Crystal & Space group & System & Functional & Remark & Electron affinity [eV] \\
\hline
Cl$_{18}$Pb$_2$SiZn$_3$ & - & 2D form & LDA & - & 6.49 \\
beta-Sn3N4 & P63/m & (0001) surface, 8.6 Å film & GGA-PBE & - & 5.76 \\
GaInP$_2$(11$\bar{2}$0) surface & P3m1, #156 & 4.0 Å thin film & GGA-PBEsol & - & 3.84 \\
Sn2PtS4Se2 & - & sheet & GGA-PBEsol & - & 4.86 \\
MoO$_6$SnSr(11$\bar{2}$0) surface & P312, #149 & 10.7 Å thin film & GGA-PBE & - & 5.30 \\
AgFSSr(100) surface & P4/nmm, #129 & 8.1 Å thin film & PBEsol+D3(BJ) & - & 2.99 \\
CGe$_2$Si$_5$(100) surface & I$\bar{4}$, #82 & 5.3 Å thin film & SCAN & - & 4.34 \\
BiSbSe$_2$Te & R$\bar{3}$m, #166 & 2D form, 1L nanosheet & PBE+D3(BJ) & - & 4.66 \\
HfO$_4$Sn(100) surface & Cmmm, #65 & 6.8 Å thin film & LAK & - & 5.63 \\
SnTeSe & - & sheet & revPBE & doubtful & 5.22 \\
CGeSiTi(11$\bar{2}$0) surface & P3m1, #156 & 5.4 Å thin film & GGA-PBE & - & 4.12 \\
β-silicon carbide(110) surface & - & hydrogen-terminated film, 15.5 Å thick & LDA & - & 3.55 \\